With ωB97X-D3(BJ), we obtain for gaseous ZnCl(NiPr2)⁺ (doublet, cation of: chloro(diisopropylamido)zinc) a Hirshfeld charge on the Zn atom of 0.62 e, a Hirshfeld charge on the Cl atom of -0.21 e, a Hirshfeld charge on the diisopropylamido ligand of 0.59 e, a Hirshfeld spin population on the Zn atom of 0.04, a Hirshfeld spin population on the Cl atom of 0.00 and a Hirshfeld spin population on the diisopropylamido ligand of 0.96.

With ωB97X-D3(BJ), we obtain for gaseous ZnEt(NEtMe)⁻ (doublet, anion of: ethyl(ethylmethylamido)zinc) (remark: the ion is at best metastable) a Hirshfeld charge on the Zn atom of 0.03 e, a Hirshfeld charge on the ethyl ligand of -0.45 e, a Hirshfeld charge on the ethylmethylamido ligand of -0.57 e, a Hirshfeld spin population on the Zn atom of 0.68, a Hirshfeld spin population on the ethyl ligand of 0.17 and a Hirshfeld spin population on the ethylmethylamido ligand of 0.15.

Calculations on gaseous ZnMe(CH2Ph)⁺ (doublet, cation of: (benzyl)(methyl)zinc) with ωB97X-D3(BJ) yield a Hirshfeld charge on the Zn atom of 0.59 e, a Hirshfeld charge on the methyl ligand of -0.09 e, a Hirshfeld charge on the benzyl ligand of 0.50 e, a Hirshfeld spin population on the Zn atom of 0.08, a Hirshfeld spin population on the methyl ligand of 0.04 and a Hirshfeld spin population on the benzyl ligand of 0.87.

With ωB97X-D3(BJ), we obtain for gaseous Zn(NH2) (name: amidozinc) a Hirshfeld charge on the Zn atom of 0.27 e, a Hirshfeld charge on the amido ligand of -0.27 e, a Hirshfeld spin population on the Zn atom of 0.83 and a Hirshfeld spin population on the amido ligand of 0.17.

Calculations on gaseous ZnMe(NHMe) (name: methyl(methylamido)zinc) with ωB97X-D3(BJ) yield a Hirshfeld charge on the Zn atom of 0.51 e, a Hirshfeld charge on the methyl ligand of -0.23 e and a Hirshfeld charge on the methylamido ligand of -0.29 e.

With ωB97X-D3(BJ), we obtain for gaseous ZnMe(GeH3)⁻ (doublet, anion of: (germyl)(methyl)zinc) a Hirshfeld charge on the Zn atom of -0.04 e, a Hirshfeld charge on the methyl ligand of -0.42 e, a Hirshfeld charge on the germyl ligand of -0.54 e, a Hirshfeld spin population on the Zn atom of 0.66, a Hirshfeld spin population on the methyl ligand of 0.13 and a Hirshfeld spin population on the germyl ligand of 0.21.

With ωB97X-D3(BJ), we obtain for gaseous ZnHI (name: hydridoiodozinc) a Hirshfeld charge on the Zn atom of 0.39 e, a Hirshfeld charge on the H atom of -0.14 e and a Hirshfeld charge on the I atom of -0.25 e.

With ωB97X-D3(BJ), we obtain for gaseous ZnCl2(SMe2)⁻ (doublet, anion of: dichloro(dimethyl sulfide)zinc) a Hirshfeld charge on the Zn atom of 0.02 e, a least positive Hirshfeld charge on one Cl atom of -0.50 e, a most positive Hirshfeld charge on one Cl atom of -0.47 e, a Hirshfeld charge on the dimethyl sulfide ligand of -0.04 e, a Hirshfeld spin population on the Zn atom of 0.76 and a lowest Hirshfeld spin population on one Cl atom of 0.07.

Calculations on gaseous Zn(OEt)2⁺ (doublet, cation of: diethoxozinc) with ωB97X-D3(BJ) yield a Hirshfeld charge on the Zn atom of 0.72 e, a least positive Hirshfeld charge on one ethoxo ligand of -0.13 e, a most positive Hirshfeld charge on one ethoxo ligand of 0.41 e, a Hirshfeld spin population on the Zn atom of 0.02, a lowest Hirshfeld spin population on one ethoxo ligand of 0.03 and a highest Hirshfeld spin population on one ethoxo ligand of 0.95.

Calculations on gaseous ZnEt2(SMe2)⁻ (doublet, in loosely held pieces, anion of: (dimethyl sulfide)diethylzinc) with ωB97X-D3(BJ) (remark: more diffuse functions might bind the anion more; the ion is at best metastable) yield a Hirshfeld charge on the Zn atom of 0.02 e and a Hirshfeld spin population on the Zn atom of 0.61.

Calculations on gaseous ZnEtI⁺ (doublet, cation of: ethyliodozinc) with ωB97X-D3(BJ) yield a Hirshfeld charge on the Zn atom of 0.61 e, a Hirshfeld charge on the ethyl ligand of 0.39 e, a Hirshfeld charge on the I atom of 0.00 e, a Hirshfeld spin population on the Zn atom of 0.16, a Hirshfeld spin population on the ethyl ligand of 0.73 and a Hirshfeld spin population on the I atom of 0.12.

With ωB97X-D3(BJ), we obtain for gaseous Zn(allyl)Cl⁻ (doublet, anion of: (allyl)chlorozinc) a Hirshfeld charge on the Zn atom of 0.02 e, a Hirshfeld charge on the allyl ligand of -0.50 e, a Hirshfeld charge on the Cl atom of -0.52 e, a Hirshfeld spin population on the Zn atom of 0.74, a Hirshfeld spin population on the allyl ligand of 0.18 and a Hirshfeld spin population on the Cl atom of 0.07.